Compound; Space group; System; Functional; Remark; Result
loss of one H atom from adsorbed CHCC to the surface, forming CCC* and H*, on Al-terminated CuAl2(001) (θ phase); -; -; RPBE//rev-vdW-DF2; "not checked against measurements; the surface itself rearranges"; reaction energy with each species adsorbed separately 0.96 eV
LaF3(0001); -; reaction La* + 3 F* + 3 Si(CH3)3(OCH3)(g) → La vacancy + La(OCH3)3(g) + 3 SiF(CH3)3(g) at a top La atom (originally bonded to 9 F), 1.33 nm² cell; RPBE//r²SCAN+rVV10; r2SCAN+rVV10 missed its lab check on which materials etch; overall reaction energy per atom removed 3.25 eV
fluorite CoSi2 Σ17 (1 -5 5)/(-7 -1 1) asymmetric 61.9° grain boundary doped with interstitial oxygen; -; site ranked 11 of 77 from the most stable by a learned potential, 0.99 solute atoms per nm²; DFT-r2SCAN; "not checked against measurements; may depend on the cell's size"; E_seg (vs. most stable site in bulk CoSi2, negative = bound) -0.44 eV
hexagonal close-packed ruthenium; -; V_Ru-mediated Ta_Ru diffusion, path: the lowest for long-range travel; DFT-PBEsol; "a rival form or path lies close; this method missed its lab check"; "ΔV_m (> 0 if the migration barrier rises under compression) 2.8 Å³; rate of change of the diffusion barrier with equibiaxial tensile strain in the (001) plane -74 meV/%; minimum strain derivative of the migration barrier over orientations, uniaxial stress along [100] (tensile strain positive) -66 meV/%; (∂E_m/∂ε)_max over orientations, uniaxial stress along [100], tension positive 34 meV/%"
polar orthorhombic HfO2 (space group 29) with a cation-site Ce fraction of 12.5%; -; stress-free, one quasi-random Hf28Ce4O64 cell, uniform polarization reversal with the polar and spacer layers swapping roles; HSE06 on r²SCAN+rVV10 geometries; another path to the same state is lower; calculated bandgap (at the transition state) 4.10 eV
zinc-blende SiGe; F-43m; Co on Si's site, an ordered alloy, net spin 1 μB at charge 0 and 2 μB at charge -1; DFT-r2SCAN; may be a broken-symmetry spin state; "mass-weighted structural difference ΔQ = (Σ m_i ΔR_i²)^½ between charge states 0 and -1 1.72 amu^½ Å; max. atomic displacement, 0/-1 0.07 Å"
reaction Hf(N(CH3)2)* → Hf* + N(CH3)2* on Si-terminated HfSi(210) (axes b < c < a); -; -; rev-vdW-DF2; -; "d(Hf–N) at the transition state for the bond being cleaved 3.25 Å; ν‡ (magnitude of the imaginary frequency, fixed slab) 55 1/cm; Bader charge on the adsorbate in the transition state (net) 0.15 e; zero-point energy contribution to the forward activation barrier -0.02 eV"
clean Si(111)-2×2 with adatoms; -; "reaction Ge2H6(g) → GeH3* + GeH3* (dissociative adsorption; GeH3 goes to the Si rest atom and GeH3 to the Si adatom) at an adatom and the nearest rest atom (bare Si and bare Si), 1.54 nm² cell"; HSE06-D3(BJ)//r²SCAN+rVV10; not checked against measurements; "energy of adsorption before reaction, with negative values for bound states -0.58 eV; energy of reaction, from isolated reactants to product -2.47 eV"
amorphous phase of In-Ga-Zn-O with 1:2:1 cation stoichiometry; -; "In atom (with a share of the trapped electrons; neighbours O at 2.10, 2.17, 2.38 and 2.42 Å; nearest metal In at 2.81 Å; 3.99 Å from the defect) at interstitial H (charge -1; as a hydroxyl; nearest metals Zn at 2.3 Å, Zn at 2.4 Å, Ga at 2.5 Å, In at 2.7 Å and In at 3.0 Å)"; LAK on r²SCAN geometries; "such values missed their lab check, which had only other elements; a learned potential made the glass; metals trap two of the electrons, and in HSE06 such forms are almost never as stable as charge +1"; "¹¹⁵In NMR quadrupolar coupling parameter C_Q 322 MHz; quadrupolar asymmetry parameter η_Q 0.52"
Nb/o-Hf0.5Zr0.5O2/Nb stack in short circuit ((001)-oriented Pca2_1 film, (110)-oriented metal); -; 8 cation planes thick, ordered alloy, bcc Nb strained to fit the film, abrupt single-domain model, polarization counted from cubic fluorite; TASK on r²SCAN+rVV10 geometries; not checked against measurements; out-of-plane electric field in the film (negative when opposite to the polarization) -1.5 MV/cm
ferroelectric orthorhombic hafnium oxide; -; substitutional Gd on the Hf site (Gd_Hf), in the growth that favours it most, with chemical potentials relative to the elements of -7.98 eV for Gd and -9.15 eV for Hf; r²SCAN with HSE06 band edges; "the guest's 4f shell is frozen; not checked against measurements"; "defect formation energy at the valence band maximum (q = +1) 1.73 eV; defect formation energy at the valence band maximum (q = -1) 2.81 eV; formation energy for E_F in the middle of the band gap -0.23 eV"
Ti–N bond breaking by HF2⁻(aq) in the Ti(OH)3-NHTi(OH)3 cluster model of an oxidized Ti nitride surface; -; 3 further explicit waters, etchant at 1 mol/L, a path on which the metal first binds the new group; LC-ωPBE-D3(BJ)/SMD//B3LYP-D4; "this method missed its lab check; includes the metal's uptake of water; the metal may hold too few waters; forms with a further bridge, which can be much lower, were left out"; "Gibbs energy change ΔG for forming the prereaction complex from the separated reactants at 25 °C -0.4 kJ mol⁻¹; free energy of the Ti–F bond-forming transition state TS1 relative to the isolated reactants at 25 °C 12.6 kJ mol⁻¹; Gibbs free energy of the first intermediate (bond intact, new non-water ligand on the metal) relative to the separated reactants at 25 °C -43.4 kJ mol⁻¹; ΔG of TS2 vs. separated reactants (Ti–F formation, 25 °C) -31.8 kJ mol⁻¹; Gibbs free energy of the second intermediate (bond intact, new non-water ligand on the metal) relative to the separated reactants at 25 °C -81.2 kJ mol⁻¹; Gibbs energy ΔG of the Ti–N bond-breaking transition state TS3 at 25 °C referenced to infinitely separated reactants -37.3 kJ mol⁻¹"
N(CH3)3* on Al/Rh-terminated RhAl(110); -; -; r²SCAN+rVV10//rev-vdW-DF2; the same calculation in rev-vdW-DF2 missed its lab check on binding energies; "adsorption free energy in the harmonic approximation at 200 °C and 10 Pa 0.15 eV; adsorption free energy in the harmonic approximation at 300 °C and 10 Pa 0.40 eV; adsorption free energy in the harmonic approximation at 400 °C and 10 Pa 0.65 eV"
O vacancy near the SiO2/Si0.5Ge0.5(001) interface, with Si0.5Ge0.5 strained to Si; -; 0.9 Å into the Si0.5Ge0.5 from interface 1, total charge 0, reaction: Si-Si + H2 → Si-H + H-Si; DFT-HSE06; "one path at one site in one model; the reactants have a lower arrangement; not checked against measurements"; "barrier for the forward reaction 1.45 eV; E_FS − E_IS -0.64 eV"
Os2LuSi2; I4/mmm; (110) top surface, current in that plane and perpendicular to [1-11], single crystal with fully diffuse surfaces; r²SCAN + a Boltzmann size-effect model; "not checked against measurements; its bulk resistivity comes from a calculation that missed its lab check"; "resistivity at 295 K for a film thickness of 5 nm 28.5 μΩ·cm; resistivity at 295 K for a film thickness of 10 nm 24.5 μΩ·cm; resistivity at 295 K for a film thickness of 20 nm 22.4 μΩ·cm"
gas-phase proton-transfer reaction AlH(CH3)2 + HI → AlH(CH3)I + CH4; -; -; r²SCAN-D4//ωB97X-D3(BJ); the same calculation in ωB97M-V missed its lab check on activation energies; enthalpic barrier at 298 K from infinitely separated reactants along the singlet reaction path -15.3 kJ mol⁻¹